compound; system; method; remark; ¹⁷O QCC (C_Q) [MHz]
amorphous InGaZnO4 (cooled at 270 K/ps); "O atom (bonded to 1 In, 1 Ga and 1 Zn; 3.67 Å from the defect) at an O vacancy holding one H (charge +1; as H on metal; the missing O was bonded to 2 In and 2 Zn; nearest metals In at 1.9 Å, In at 2.4 Å, Zn at 2.8 Å, Zn at 2.8 Å and Zn at 3.0 Å)"; LAK on r2SCAN geometries; "such values missed their lab check; a learned potential made the glass"; 4.60